Computed values

Q: What does PBEsol ΔSCF on r²SCAN+rVV10 geometries give for a surface Si atom (bonded to Si and Ge, and to 2 O of the adsorbate; 2.5 Å below the adsorbate-free surface's top heavy atom) beside reacted O3 (split into 3 × O (on Si)) on Si0.5Ge0.5(100) slab with one Si-bound OH and one Ge-bound H per dimer, alternating between the two sides of the row (coverage 0.82 per nm²) (remark: one random arrangement of the alloy; other products may be lower)?
A: The Si 2p3/2 core ionization energy (relative to the vacuum level of the surface with no adsorbate, calibrated using one experimental peak) is 104.93 eV and the Si 2p3/2 binding energy shift relative to the substrate peak is 1.17 eV.

Q: What does HSE06 on r²SCAN geometries give for an O atom (bonded to 2 In and 2 Zn; 3.79 Å from the defect) at an O vacancy (charge 0; the missing O was bonded to 2 In, 1 Ga and 1 Zn; nearest metals Zn at 1.8 Å, Ga at 1.9 Å, In at 2.6 Å, In at 2.6 Å and Ga at 3.3 Å) in amorphous InGaZnO4 of low density (4.75 g/cm³) (remark: such values missed their lab check; a learned potential made the glass)?
A: The NQCC C_Q for ¹⁷O is 2.76 MHz.

Q: What does ωB97M-V//PBE0-D3(BJ) give for the gas-phase reaction RuCpEt(CO)2 + HF → RuEtF(CO)2 + CpH (remark: not checked against measurements)?
A: The enthalpy change of the reaction at 298 K is 162.5 kJ/mol, the reaction Gibbs free energy at 298 K and 1 bar is 146 kJ/mol, the reaction Gibbs free energy at 500 K and 1 bar is 135 kJ/mol and the reaction Gibbs free energy at 700 K and 1 bar is 125 kJ/mol.

Task: estimate the HSE06-D3(BJ)//r²SCAN+rVV10 result for the reaction N-H* + SiH2(NHtBu)2 → N-SiH(NHtBu)2* + H2 (first ligand exchange) on β-Si3N4(0001) surface with 6.0 NH2/nm² and 6.0 NH/nm² (1.50 nm² cell) (remark: r2SCAN+rVV10 missed its lab check on barriers; a higher saddle may lie on the way).
Answer: E_act (adsorbed reactants → TS) 1.34 eV, transition-state energy relative to the separated reactants 0.64 eV, reverse barrier from the adsorbed products 1.87 eV and overall E_a (max. rise from any state to a later state, incl. desorption) 1.34 eV

Task: estimate the HSE06 + Boltzmann transport with a constant mean free path result for tetragonal YNiB4 (I4/mmm, no. 139) (r2SCAN structure) (remark: the same calculation in r2SCAN missed its lab check; a component's sign depends on the scattering that is assumed).
Answer: 295 K ordinary Hall coeff. (low field, B along a, − for electrons, + for holes) -1.38 ×10⁻¹⁰ m³/C, R_H (ordinary, B → 0, B ∥ c, T = 295 K, negative if electron-like) -11.8 ×10⁻¹⁰ m³/C and ordinary Hall effect (OHE) coefficient averaged over orientations at 295 K (weak field, negative for electrons) -4.85 ×10⁻¹⁰ m³/C

Task: estimate the r²SCAN+rVV10 result for a free-standing (110) slab of polar orthorhombic (Pca21) ZrO2 with 8 cation layers (polar axis c, with 3 HCl taken up on each face per 37 Å² cell) (remark: not checked against measurements).
Answer: average Bader charge on the cations of cation plane 1, counting inwards from the surface (mean of the two sides) 2.64 e, average Bader charge on the cations of cation plane 2, counting inwards from the surface (mean of the two sides) 2.66 e, average Bader charge on the cations of cation plane 3, counting inwards from the surface (mean of the two sides) 2.68 e and average Bader charge on the cations of cation plane 4, counting inwards from the surface (mean of the two sides) 2.68 e

Q: What does harmonic transition-state theory on RPBE//rev-vdW-DF2 give for the reaction Mo(CO)* → Mo* + CO* on Mo/N-terminated β-Mo2N(001) (remark: an earlier saddle may be higher)?
A: The log10 of the forward rate constant in s⁻¹ at 200 °C is 9.0, the log10 of the forward rate constant in s⁻¹ at 300 °C is 9.7, the log10 of the forward rate constant in s⁻¹ at 400 °C is 10.3 and the log10 of the backward rate constant in site⁻¹ s⁻¹ at 300 °C and unit coverages is 10.6.

Task: estimate the scalar-relativistic CCSD(T) result for an isolated pair of neutral He and Li atoms (lowest electronic state found, relative to the separate atoms) (remark: not checked against measurements).
Answer: interaction potential at an internuclear distance of 0.6 Å 22.71 eV, interaction potential at an internuclear distance of 0.7 Å 14.00 eV, interaction potential at an internuclear distance of 0.8 Å 8.661 eV, interaction potential at an internuclear distance of 0.9 Å 5.385 eV, interaction potential at an internuclear distance of 1 Å 3.382 eV and interaction potential at an internuclear distance of 1.1 Å 2.162 eV

Q: What does scalar-relativistic r²SCAN give for the Ir + Pb system (two neutral atoms in free space) (lowest electronic state found, relative to the separate atoms) (remark: not checked against measurements)?
A: The interaction potential at an internuclear distance of 1 Å is 374.6 eV and the interaction potential at an internuclear distance of 1.1 Å is 239.8 eV.

Task: estimate the r²SCAN+rVV10 result for a lone tungsten adatom on a pseudomorphic Rh monolayer film on Ru(0001) (remark: the added element's arrangement is assumed).
Answer: nearest-neighbor Rh distance at the saddle point of the minimum-barrier hop 2.23 Å, saddle-point height over the outermost atom of the clean surface, lowest-energy hopping path 1.65 Å, Bader charge at the saddle point of the lowest-barrier hop 0.72 e and magnitude of the Hirshfeld atomic spin population N↑ − N↓ of the adatom at the easiest hop's saddle point 0.00 μB

Task: estimate the r²SCAN ΔSCF on r²SCAN+rVV10 geometries result for a C atom (in C2H6In; bonded to 3 H and In; one of 2 alike) of reacted InMe3 (split into C2H6ClIn (with Cl from the slab, with no bond to the surface) and CH3 (on Si)) on Cl-terminated Si(111) (one Cl per top-layer Si atom) (coverage 0.87 per nm²) (remark: not checked against measurements; other products may be lower).
Answer: ΔBE(C 1s) vs. C bonded to 3 H and In in InMe3(g) -0.55 eV, initial-state part of the C 1s shift (relative to C bonded to 3 H and In in gaseous InMe3) 0.65 eV and final-state (screening) part of the C 1s shift (relative to C bonded to 3 H and In in gaseous InMe3) -1.20 eV

Task: estimate the RPBE//rev-vdW-DF2 result for the reaction TiI4* + AlI3* → AlI4* + TiI3* on Al-terminated Al3Ti(110) (remark: the program warned about an electronic state; close to its periodic image, so may depend on the cell's size; only an estimate, as no saddle converged; further bonds break past the saddle).
Answer: E_a relative to separately adsorbed reactants 1.69 eV

Q: What does r²SCAN+rVV10 give for a Ti atom occupying a Ge lattice site (TiGe) in orthorhombic germanium selenide?
A: The Q_Bader(Ti), q = +2 is 1.67 e, the Q_Bader(Ti), q = +1 is 1.54 e, the Q_Bader(Ti), q = 0 is 1.36 e and the Q_Bader(Ti), q = -2 is 1.32 e.

Task: estimate the harmonic transition-state theory on RPBE//rev-vdW-DF2 result for cleavage of the bond between Al and N(CH3)2 in CpAl(N(CH3)2)2* yielding CpAl(N(CH3)2)* + N(CH3)2* on the Al/Co-terminated CoAl(110) slab (remark: the program warned about an electronic state).
Answer: log10 of the forward rate constant in s⁻¹ at 200 °C 7.4, log10 of the forward rate constant in s⁻¹ at 300 °C 8.4 and log10 of the forward rate constant in s⁻¹ at 400 °C 9.2

Q: What does r2SCAN give for Ca on Ga's site next to interstitial H in beta-Ga2O3 (C2/m) (charge 0, at a 6-fold site of Ga, C1 symmetry, atom: the defect's H, with 1 O as neighbours)?
A: The H···A distance (A = nearest acceptor faced by O–H, here O) is 1.61 Å, the O···O distance to the nearest acceptor that the O–H bond points toward is 2.62 Å and the θ(O-H...O) to the closest acceptor in front of the O-H bond is 177 deg.

Task: estimate the r²SCAN+rVV10 result for an MFM capacitor at V = 0 (film: Pca21 Hf0.5Zr0.5O2 (111), both electrodes: Ru (0001)) (6 cation planes thick, ordered alloy, hcp Ru strained to fit the film, abrupt single-domain model, polarization counted from cubic fluorite, with 1/2 O removed and 1/2 F added for each outermost cation at its top interface, polarized toward the top interface, at the interface that the polarization points away from) (remark: not checked against measurements).
Answer: surface density of contacts between the film's O and the electrode's Ru 11.0 per nm², minimum d(O–Ru) across the interface (film O, electrode Ru) 1.98 Å, average O(film)–Ru(electrode) contact distance 2.18 Å, surface density of contacts between the film's Zr and the electrode's Ru 17.7 per nm², minimum d(Zr–Ru) across the interface (film Zr, electrode Ru) 2.95 Å and average Zr(film)–Ru(electrode) contact distance 3.43 Å

Task: estimate the ωB97M-V//ωB97X-D3(BJ) result for gaseous NiCl2(NHMe2) (name: dichloro(dimethylamine)nickel) (remark: a ground state's spin is unsure; spin-contaminated).
Answer: cation relaxation energy, E(relaxed) − E(at neutral geometry), for a cation in loosely bound fragments -0.39 eV

Task: estimate the HSE06 result for a hole-induced peroxide defect (self-trapped holes, net charge +2) in amorphous In-Ga-Zn oxide of atomic ratio In:Ga:Zn = 2:3:1 (on atoms within a few Å of an O site at the top of the valence band, originally bonded to Ga at 1.86 Å, Zn at 1.88 Å, In at 2.06 Å) (remark: a learned potential made the glass; not checked against measurements, and a related check on crystals missed; a single hole may be bound too weakly; one site in one model; includes a lasting rearrangement of the glass; a lower form of another sort isn't counted).
Answer: correlation energy U -0.48 eV

Q: What does rev-vdW-DF2 give for splitting of Mo(CH2CHCH2)(CO)2* into co-products Mo(CO)2* and CH2CHCH2* on the (321) face of molybdenum (remark: the barrier may be far too high, as the path may not begin at the reactant's lowest pose; DFT didn't follow the whole path)?
A: The d(Mo–C) at the transition state for the bond being cleaved is 3.29 Å, the imaginary frequency of the transition state (magnitude, rigid slab) is 109 cm⁻¹, the net Bader charge of the adsorbate at the transition state is -3.03 e and the zero-point energy correction to the forward activation energy is -0.05 eV.

Task: estimate the r²SCAN+rVV10 result for the band of the bend of OH bonded to Si (the highest in wavenumber of 3 such; one mode per cell) at the reacting site after the step O-H* + SiH3(NiPr2) → O-SiH3* + HNiPr2 on amorphous SiO2 slab bearing 4.1 OH per square nanometer of surface (1.5 nm² cell) (remark: not checked against measurements; one small patch, and a learned potential made the glass; the product may have lower forms).
Answer: IR band intensity per simulation cell (electric field along the surface normal) 38 km/mol

Task: estimate the r²SCAN ΔSCF result for a C atom occupying an O lattice site complexed with an O vacancy defect (CO–VO) in monoclinic hafnium oxide (P21/c, no. 14) (charge -2, on the O site with 4 Hf at 2.14 to 2.25 Å, atom: Hf with 5 O at 2.08 to 2.23 Å and 1 C at 2.12 Å, 2.1 Å from the defect) (remark: such values missed their lab check, which had only other elements; the frozen core may make Hf's shifts 10 to 20% too large).
Answer: Hf 4f BE shift vs. pristine crystal -1.92 eV, initial-state contribution to the Hf 4f core-level shift relative to the perfect crystal -1.31 eV and screening contribution to the Hf 4f binding-energy shift with respect to the pristine crystal -0.61 eV

Task: estimate the PBE0-D3(BJ) on r²SCAN+rVV10 geometries result for the reaction Si-H + HCl → Si-Cl + H2 of one molecule with one Si-H bond in a-SiCN:H (39 at.% H, Si36N22C28H54) (at one 1.5 Å bond picked for a low product, with the attacked Si bonded to 1 H, 1 N and 2 C, and the leaving H to 1 Si) (remark: not checked against measurements; the glass is a bond-switching model).
Answer: energy of the pre-reaction complex relative to the gas-phase molecule and the bare glass -0.38 eV

Task: estimate the optB88-vdW//rev-vdW-DF2 result for the reaction Al(C2H5)(dmap)* → Al(C2H5)* + dmap* on Al-terminated θ-CuAl2(001) (dmap: 1-dimethylamino-2-propoxide) (remark: this method puts whole depositions too far uphill).
Answer: Δ_rE for separately adsorbed species 0.30 eV

Q: What does a mean-field microkinetic model on optB88-vdW//rev-vdW-DF2 (worse than guessing on published processes) give for thermal ALD of MoSi2 on Si-terminated tetragonal MoSi2(112) from Mo(CO)6, then SiH4 (doses: 10 Pa for 2 s then 100 Pa for 10 s, with 5 s purges) (remark: this model missed its lab check; the model has no sink for the precursor's carbon, so any that stays limits growth; saturation is unsure, as dense layers rebuild the surface; no growth of MoSi2; that may be false, as this functional puts deposition too far uphill)?
A: The net Mo GPC at 100 °C is 0.00 atoms/nm², the net Si GPC at 100 °C is 0.00 atoms/nm², the net Mo GPC at 200 °C is 0.00 atoms/nm², the net Si GPC at 200 °C is 0.00 atoms/nm², the net Mo GPC at 400 °C is 0.025 atoms/nm² and the net Si GPC at 400 °C is 0.051 atoms/nm².

Q: What does HSE06 give for the N_O defect in a-In-Zn-O (In/Zn = 5/1) (at an O site originally bonded to In at 2.08 Å, In at 2.13 Å, In at 2.17 Å, In at 2.27 Å) (remark: a learned potential made the glass; not checked against measurements, and a related check on crystals missed; a single hole may be bound too weakly; one site in one model)?
A: The correlation energy U is -0.38 eV.

Task: estimate the ωB97X-D3(BJ) result for gaseous Mo(dmae)2 (name: bis(2-dimethylaminoethoxo)molybdenum) (remark: a ground state's spin is unsure).
Answer: Hirshfeld atomic charge of Mo 0.37 e, Hirshfeld charge on each 2-dimethylaminoethoxo ligand -0.19 e, Hirshfeld ρ_s(Mo) 3.46 and Hirshfeld spin population on each 2-dimethylaminoethoxo ligand 0.27

Q: What does scalar-relativistic r²SCAN give for an isolated pair of neutral La and Tl atoms (lowest electronic state found, relative to the separate atoms) (remark: not checked against measurements)?
A: The interaction potential at an internuclear distance of 0.9 Å is 586.6 eV, the interaction potential at an internuclear distance of 1 Å is 370.3 eV and the interaction potential at an internuclear distance of 1.1 Å is 237.4 eV.

Q: What does r²SCAN-D4/SMD//B3LYP-D4 with 12 explicit outer waters give for the aqueous 1:1 reaction between [Ge(OH)6]²⁻ and neutral C3H4O4 yielding [Ge(C3H2O4)(OH)4]²⁻ with loss of 2 H2O (ligand, in any protonation state: malonate) (remark: not checked against measurements, and ωB97M-V/SMD's mean absolute error on binding constants is 1.8 log units; a species often fell apart among outer waters)?
A: The common logarithm of the reaction equilibrium constant at 25 °C is 8.6.

Task: estimate the transition-state theory on r²SCAN+rVV10 result for the reaction MoCp2H2 → MoH2(C5H5)* + C5H5* (MoCp2H2 = bis(cyclopentadienyl)dihydridomolybdenum) at a full inhibitor layer of bis(dimethylamino)dimethylsilane (bound by SiMe2(NMe2)2 → SiC4H12N* + C2H6N*; 1.1 per nm²) on clean (100)-oriented TiN surface (1.78 nm² cell, gas at 10 Pa) (remark: not checked against measurements; with estimated vibrations).
Answer: decadic logarithm of the reverse reaction rate constant, k in s⁻¹, at 250 °C -3.1 and log10 of the fraction of impinging molecules that react at 250 °C -18.1

Task: estimate the harmonic transition-state theory on r²SCAN+rVV10//rev-vdW-DF2 result for the reaction Ni(CO)4* → Ni(CO)3* + CO* on Ni/Si-terminated NiSi(111) precovered with 2.6 H per nm² (1.16 nm² cell) (remark: the same calculation in rev-vdW-DF2 missed its lab check on clean surfaces' barriers; an adsorbed state may be short-lived; only an estimate, as no saddle converged; may be too fast, as any rise to the separated fragments isn't counted).
Answer: log10 of the forward rate constant in s⁻¹ at 200 °C 11.9, log10 of the forward rate constant in s⁻¹ at 300 °C 12.0 and log10 of the forward rate constant in s⁻¹ at 400 °C 12.0

Q: What does transition-state theory on r²SCAN+rVV10 give for the reaction HfCpCl3 → Hf(C5H5)Cl2* + Cl* (HfCpCl3 = trichloro(cyclopentadienyl)hafnium) at a full inhibitor layer of acetic acid (bound by AcOH → C2H3O2* + ½ H2; 7.4 per nm²) on clean (110) facet of W (1.48 nm² cell, gas at 10 Pa) (remark: not checked against measurements; the inhibitors move aside, over an unknown barrier; with estimated vibrations)?
A: The Arrhenius activation energy for reaction from the adsorbed state (250 °C) is 2.51 eV, the log10 of the prefactor of the reaction from the adsorbed state in s⁻¹ at 250 °C is 12.2, the common logarithm of the forward reaction rate coefficient (per second, from the adsorbed state) at 250 °C is -12.0, the decadic logarithm of the reverse reaction rate constant, k in s⁻¹, at 250 °C is 4.8 and the log₁₀ of the forward reaction rate per surface site (s⁻¹) at 250 °C, back reaction ignored is -21.1.

Task: estimate the transition-state theory on optB88-vdW//r²SCAN+rVV10 result for the reaction Ru(tmm)(CO)3 → C7H5O3Ru* + H* (by C-H scission; Ru(tmm)(CO)3 = tricarbonyl(trimethylenemethane)ruthenium) at a full inhibitor layer of aniline (bound by aniline → aniline*; 1.8 per nm²) on clean (111) facet of Pt (1.67 nm² cell, gas at 10 Pa) (remark: not checked against measurements; from a constrained structure, not a true saddle; no path to this product was searched; the inhibitors move aside, over an unknown barrier; the top may be a constrained point on the way into the layer; with estimated vibrations).
Answer: log10(r_net / s⁻¹) per site at 150 °C, competing reactions neglected -2.8, log10(r_net / s⁻¹) per site at 250 °C, competing reactions neglected -2.6 and log10(r_net / s⁻¹) per site at 350 °C, competing reactions neglected -2.4